Q: What does r²SCAN give for monoclinic IrK2O6Rb3 [C2/m]?
A: The Rb 4p electron count per atom (filled states) is 5.9, the band center ε_4p − EF of occupied Rb states is -11.01 eV, the K 3p electron count per atom (filled states) is 5.9, the band center ε_3p − EF of occupied K states is -12.91 eV, the Ir 5d electron count per atom (filled states) is 5.9 and the band center ε_5d − EF of occupied Ir states is -5.55 eV.

Task: estimate the r2SCAN+rVV10 result for triclinic C2H7CeO8S [P-1].
Answer: C 2p electron count per atom (filled states) 2.4, normalized first moment of the occupied C 2p projected density of states about the VBM -7.29 eV, O 2p electron count per atom (filled states) 4.8, normalized first moment of the occupied O 2p projected density of states about the VBM -5.94 eV, S 3p electron count per atom (filled states) 1.2 and normalized first moment of the occupied S 3p projected density of states about the VBM -8.90 eV

Q: What does r²SCAN give for Sc2IrAuGa4 [Amm2]?
A: The Ga 4s electron count per atom (filled states) is 1.1, the band center ε_4s − EF of occupied Ga states is -7.04 eV, the Ga 4p electron count per atom (filled states) is 2.4 and the band center ε_4p − EF of occupied Ga states is -3.51 eV.

Q: What does r²SCAN give for tetragonal CoMn3 [P4/mmm]?
A: The Mn 3d electron count per atom (filled states) is 5.6, the band center ε_3d − EF of occupied Mn states is -3.41 eV, the Co 3d electron count per atom (filled states) is 7.9 and the band center ε_3d − EF of occupied Co states is -2.37 eV.

Task: estimate the r2SCAN+U result for trigonal CaLaO6Pu [P-31c].
Answer: Pu 5f electron count per atom (filled states) 4.7, normalized first moment of the occupied Pu 5f projected density of states about the VBM -1.82 eV, O 2p electron count per atom (filled states) 4.6 and normalized first moment of the occupied O 2p projected density of states about the VBM -1.87 eV

Q: What does r²SCAN give for Sr2Ru2Ge2N [C2/m]?
A: The N 2p electron count per atom (filled states) is 4.1 and the band center ε_2p − EF of occupied N states is -5.41 eV.

Task: estimate the r²SCAN result for MgAl5S8 [F-43m].
Answer: Al 3p electron count per atom (filled states) 1.6, S 3p electron count per atom (filled states) 4.8 and band center ε_3p − EF of occupied S states -5.75 eV

Q: What does r²SCAN give for NaLa2PtO6 [P21/c]?
A: The La 5d electron count per atom (filled states) is 1.1, the band center ε_5d − EF of occupied La states is -2.98 eV, the La 4f electron count per atom (filled states) is 0.2, the band center ε_4f − EF of occupied La states is -2.02 eV, the Pt 5d electron count per atom (filled states) is 7.3 and the band center ε_5d − EF of occupied Pt states is -4.36 eV.

Task: estimate the r²SCAN result for CaCu5-type Pt5Sr.
Answer: Pt 5d electron count per atom (filled states) 9.0 and band center ε_5d − EF of occupied Pt states -3.15 eV

Q: What does r2SCAN+rVV10 give for C18H32N8O2 [P-1]?
A: The C 2p electron count per atom (filled states) is 2.9, the normalized first moment of the occupied C 2p projected density of states about the VBM is -4.36 eV, the H 1s electron count per atom (filled states) is 0.7, the normalized first moment of the occupied H 1s projected density of states about the VBM is -4.87 eV, the O 2p electron count per atom (filled states) is 4.6 and the normalized first moment of the occupied O 2p projected density of states about the VBM is -2.77 eV.

Task: estimate the r²SCAN result for YbFe4P12 [Im-3].
Answer: Yb 5d electron count per atom (filled states) 2.3, Yb 4f electron count per atom (filled states) 13.6, band center ε_4f − EF of occupied Yb states -0.89 eV, Fe 3d electron count per atom (filled states) 7.1, band center ε_3d − EF of occupied Fe states -1.58 eV and P 3p electron count per atom (filled states) 3.4

Task: estimate the r²SCAN result for Sc3Ru2In [P4/mmm].
Answer: Sc 3d electron count per atom (filled states) 1.8, band center ε_3d − EF of occupied Sc states -1.89 eV, Ru 4d electron count per atom (filled states) 7.5, band center ε_4d − EF of occupied Ru states -1.95 eV, In 5s electron count per atom (filled states) 1.2 and band center ε_5s − EF of occupied In states -5.84 eV